Simulation summary

We ran HSE06 on HfMo8Nb2(001) in C2/m (t_film = 20.6 Å) and found that its work function is 3.65 eV.
When Ga2SrZn(001) in Cmcm (t_film = 10.1 Å) is calculated with PBEsol, the work function is 4.00 eV.
We ran r2SCAN on GaNi2Ti(110) in P4/mmm (t_film = 4.3 Å) and found that its work function is 4.37 eV.
When GeYZr(001) in I4/mmm (t_film = 7.9 Å) is calculated with PBEsol, the work function is 2.81 eV.
When NiPdSnTi(110) in F-43m (t_film = 11.0 Å) is calculated with PBEsol, the work function is 4.49 eV.
When Ca3NiPd(010) in P2_1/m (t_film = 4.2 Å) is calculated with optB88-vdW, the work function is 1.93 eV.
We ran PBEsol on the (11-20) surface of Ba2CaBiO6 in R-3 (9.2 Å film) and found that its work function is 5.96 eV.
When CMn2Sc2Si2(100) in I4/mmm (t_film = 9.4 Å) is calculated with r²SCAN+rVV10 (remark: doubtful), the work function is 3.89 eV.